Relaxed structures from a DFT study of the aqueous cleavage of the Si-O bond of Si(OH)3-OGa(OH)2(H2O) (a cluster model of a silicate of Ga) by HF2⁻; 3 further explicit waters

They can include metastable forms and fragments. Learned potentials proposed many of the starting structures.

An intermediate (2 F, 1 Ga, 14 H, 10 O and 1 Si atoms, charge -1, singlet), relaxed in B3LYP-D4 in a continuum of water:
28
pbc="F F F"
O -0.398 -1.133 -3.192
Ga -0.271 -0.701 -1.404
O -0.413 -2.164 -0.121
O -2.309 -0.371 -1.164
O 0.18 0.948 -0.753
Si -0.265 1.828 0.557
O -0.505 0.977 2.009
O -0.289 3.506 0.426
O -2.026 1.792 0.265
F 1.445 1.967 1.084
F -2.8 -2.38 0.32
O 1.767 -1.255 -1.524
O 0.869 -1.406 2.063
O 2.93 -0.167 0.61
H -1.302 -0.987 -3.506
H -1.413 -2.33 0.138
H -2.344 0.472 -0.61
H 0.383 -0.549 2.149
H -1.442 0.789 2.165
H 0.581 3.907 0.561
H -2.34 2.548 -0.249
H 0.09 -1.958 0.727
H 2.18 -0.935 -2.342
H 2.289 -0.849 -0.775
H -2.678 -1.111 -0.59
H 1.735 -1.136 1.691
H 3.879 0.003 0.7
H 2.468 0.695 0.764

The reactants' complex (2 F, 1 Ga, 14 H, 10 O and 1 Si atoms, charge -1, singlet), relaxed in B3LYP-D4 in a continuum of water:
28
pbc="F F F"
O -0.56 -0.23 3.003
Ga 0.425 0.305 1.568
O 2.047 1.091 2.023
O -0.619 1.681 0.639
O 0.764 -0.958 0.279
Si -0.201 -1.826 -0.681
O -1.153 -0.835 -1.612
O -1.151 -2.864 0.153
O 0.772 -2.666 -1.699
F -2.588 -1.577 1.836
F 3.768 1.433 0.427
O -2.876 0.363 0.226
O 2.756 1.058 -2.059
O 0.1 1.698 -1.864
H -1.334 -0.749 2.674
H 1.969 1.846 2.627
H -1.557 1.338 0.531
H -0.286 1.799 -0.316
H -1.903 -0.415 -1.13
H -1.747 -2.435 0.843
H 0.36 -3.265 -2.338
H 2.998 1.291 1.138
H -2.882 -0.384 0.906
H -3.78 0.705 0.164
H 3.152 1.16 -1.164
H 2.785 0.105 -2.235
H 1.069 1.505 -1.942
H -0.327 0.824 -1.998

The reactants' complex (2 F, 1 Ga, 14 H, 10 O and 1 Si atoms, charge -1, singlet), relaxed in B3LYP-D4 in a continuum of water:
28
pbc="F F F"
O 0.148 0.975 3.311
Ga 0.123 0.381 1.571
O 2.177 0.529 1.522
O 0.07 1.747 0.171
O 0.208 -1.376 1.026
Si 0.299 -2.186 -0.358
O -0.445 -3.636 -0.105
O -0.424 -1.355 -1.588
O 1.838 -2.489 -0.831
F -2.659 -0.32 -0.822
F 3.219 -0.309 -0.586
O -2.261 2.235 -0.962
O 1.323 0.874 -1.943
O -1.955 0.255 1.521
H -0.744 1.022 3.682
H 2.637 0.2 0.666
H -0.836 1.982 -0.203
H 0.618 1.482 -0.643
H -0.5 -4.251 -0.851
H -1.315 -0.954 -1.357
H 2.451 -1.702 -0.77
H 2.513 1.422 1.695
H -2.118 2.55 -1.868
H -2.499 1.27 -1.044
H 2.128 0.465 -1.526
H 0.706 0.118 -2.054
H -2.409 1.082 1.75
H -2.295 -0.011 0.598
